Q: What does HSE06 on r2SCAN geometries give for a Ga atom (bonded to 4 O; 3.15 Å from the defect) at an O vacancy (charge +2; the missing O was bonded to 2 In and 1 Ga; nearest metals In at 2.5 Å, In at 2.6 Å, Ga at 2.6 Å, Ga at 3.2 Å and Zn at 3.2 Å) in amorphous InGaZnO4 quenched at 3 K/ps (remark: such values missed their lab check; a learned potential made the glass)?
A: The C_Q (e²qQ/h) of ⁷¹Ga is 14.7 MHz.